First-principles data

formula, space group, case, functional, remark, result, measured
Sc2AlNbO7, Cm, "(010) surface, 13.3 Å film", SevenNet-l3i5 (machine-learned potential), -, surface energy per unit area 1.10 J/m2, -
Ni3CoFe2, Cmmm, "(010)-oriented surface, d_slab = 20.9 Å", DFT (LDA), -, electronic density of states near the Fermi level (within about 0.2 eV) 0.872 states/eV per atom; spin polarization P close to the Fermi level -61.16 %; largest local magnetic moment (spin contribution) 2.902 μB, -
Ni2Ru4Sc3Hf3, I4/mmm, -, DFT (PBEsol), -, calculated density 10.35 g/cm³; mean NN distance 2.735 Å; unit-cell parameter a 4.516 Å; c-axis lattice parameter 18.77 Å; average bond length from Sc to its 8 closest atoms 2.747 Å; average bond length from Hf to its 8 closest atoms 2.747 Å, -
YSrSe2F, P4/nmm, -, PET-OMat-S (machine-learned potential), -, volume per atom 24.7 Å3/atom, -
NbO, Pm-3m, "Al substituting for Nb, sublattice concentration 1/12", DFT (PBEsol), -, energy of substitution 0.84 eV, -
RuNi3Si8, Fmmm, "neutral Ni interstitial, 24-atom cell, from the pure elements", PET-OMat-S (machine-learned potential), -, formation energy E_f -0.12 eV, -
PtHf3Se8, C2/m, "neutral Hf vacancy (site 1 of 2), 36-atom cell, μi = μi(pure element)", DFT (PBEsol), doubtful: it includes the strain energy of another functional's geometry, formation energy E_f 6.11 eV, -
willemite-type Zn2GeO4, -, "Cu substituting for Zn (site 1 of 2), sublattice concentration 1/12", HISS, -, theoretical largest energy gap near the Fermi level 4.691 eV; theoretical ε(lowest unoccupied) − ε(highest occupied) 4.691 eV; total spin moment per cell 1 μB; largest local magnetic moment (spin contribution) 0.820 μB, undoped Zn2GeO4 (R-3): band gap 4.68 eV